OH-terminated amorphous SiO2 (4.1 OH nm⁻²), reaction O-H* + RuCpEt(CO)2 → O-RuEt(CO)2* + CpH (RuCpEt(CO)2 = dicarbonyl(cyclopentadienyl)(ethyl)ruthenium) at a full inhibitor layer of (dimethylamino)trimethylsilane (bound by SiMe3(NMe2) + H* → SiC3H9* + C2H7N; 2.8 per nm²), less one molecule per cell,, surface cell area 1.45 nm², p = 10 Pa; transition-state theory on optB88-vdW//r2SCAN+rVV10 (remark: not checked against measurements; one patch of a glass that a learned potential made; the slab has a lower form; with estimated vibrations); Arrhenius activation energy of the reaction from the adsorbed state at 250 °C: 1.61 eV; log10 of the rate constant from the adsorbed state in s⁻¹ at 250 °C: -2.9; log10 of the back-reaction rate constant in s⁻¹ at 250 °C: 9.0; Arrhenius activation energy for desorption of the gaseous product at 250 °C: 0.92 eV; 250 °C desorption rate constant of the gaseous product, as log10(k/s⁻¹): 7.7; log10 of the reaction probability per surface collision at 250 °C: -14.2